With r²SCAN+rVV10, we obtain for a surface Si atom (bonded to 3 Si, and to O of the adsorbate; 0.4 Å below the adsorbate-free surface's top heavy atom) beside reacted Si(OEt)4 (split into C6H15O3Si (on Si) and C2H5O (on Si)) on bare Si(100) slab with p(2×2) dimer buckling (coverage 0.85 per nm²) (remark: other products may be lower) a lower end of the Si–Si bond-length range of 2.34 Å, a Si-Si bond length (max) of 2.41 Å and a substrate–adsorbate bond distance d(Si–O) of 1.83 Å.